Calculations on Nb substituting for Ta (site 1 of 3) in Ta2S3 (P6322) (1 in 24) with r2SCAN yield a substitution energy of -0.26 eV. Calculations on As_{S} (site 3 of 3) in monoclinic Sn4S3Se3Te2 (Pm, no. 6) (1 in 6) with r²SCAN+D3(BJ) yield a substitution energy of 1.17 eV. Calculations on the (110) face of tetragonal IrCuO4 (I41md, no. 109) (4.4 Å film) with HSE06 yield a work function of 7.62 eV. Calculations on neutral v_{Sb} in monoclinic TiSbTe (C2/m, no. 12) (30-atom cell) with LDA yield a density of states within about 0.4 eV of the Fermi level of 0.454 states/eV per atom. With HSE06, we obtain for Rb3K2CuAsP (R3m) a formation energy of -0.33 eV/atom. Calculations on neutral Cd_{As} in tetragonal CdSnAs2 (cadmium tin diarsenide) (P-4m2, no. 115) (32-atom cell) with HSE06 yield a calculated gap between filled and empty levels of 0.000 eV. Calculations on Ga_{Cu} in NiAs-type SnCu (1 in 16) with PBEsol (remark: doubtful) yield a density of states within about 0.4 eV of the Fermi level of 0.326 states/eV per atom. With PBEsol, we obtain for hexagonal TiAl3 (titanium trialuminide) (P63/mmc, no. 194) a density of states within about 0.4 eV of the Fermi level of 0.574 states/eV per atom.